2H-WSe2 (P63/mmc) with Tc on 4.17% of the W sites (6.7×10²⁰ cm⁻³), bulk layered crystal, periodic array of neutral dopants, at the undoped r2SCAN+rVV10 lattice, site symmetry mm2, no spin-orbit coupling by LAK on r2SCAN+rVV10 geometries (remark: not checked against measurements; another form is close in energy, and other methods may prefer it) => mean energy of the second-lowest majority-spin Tc d level in the conduction band relative to the VBM 2.03 eV, bottom of the second-lowest majority-spin Tc d level in the conduction band above the valence band edge 1.85 eV, second-lowest majority-spin Tc d CB-level top, E − E_VBM 2.30 eV, technetium (Tc) d level filling, second-lowest majority-spin level in the conduction band 0.0 %, fraction on the technetium atom of the second-lowest majority-spin Tc d level in the conduction band 36 %